| Formula | Symmetry | Method | Formation energy [eV atom⁻¹] |
|---|---|---|---|
| Zn$_4$Al$_3$InN$_4$O$_4$ | P1 | r2SCAN meta-GGA | -1.50 |
| Sr$_2$ZrTaO$_6$ | Fm-3m | MACE-MPA-0 (machine-learned potential) | -3.19 |
| CdAlSbS | R3m | DFT (PBEsol) | -0.42 |
| Hf$_2$Ta$_2$Te$_3$SSe$_4$ | Cm | rev-vdW-DF2 | -0.90 |